Simulation summary

Q: What does r2SCAN give for the random-alloy phase of LaY0.25Pd0.75O3 (space group Pnma, no. 62)?
A: The alloy mixing energy E_mix is 17.4 meV/atom, the mixing enthalpy interaction parameter is 0.463 eV per shared site, the net spin magnetization is 0.05 μB/atom, the ρ is 7.05 g/cm³ and the relative volume deviation from Vegard's law is 0.5 %.

Q: What does r2SCAN give for chlorine diffusing interstitially in In2O3 (space group Ia-3, no. 206) (bixbyite, 1+ charge state)?
A: The migration barrier for 3D percolation is 1.39 eV.